When V(As) in MgCaSrSbAs (space group Cmc21, No. 36) is calculated with r²SCAN+rVV10 with HSE06 band edges, the zero phonon line (hole capture at charge 0) is 1.21 eV, the relaxation energy (hole capture at charge 0) is 0.27 eV, the mean phonon energy (hole capture at charge 0) is 22 meV, the lower bound on the Huang Rhys factor (hole capture at charge 0) is 12.2, the classical barrier to nonradiative capture (hole capture at charge 0) is 0.82 eV and the emission peak if radiative (hole capture at charge 0) is 0.94 eV.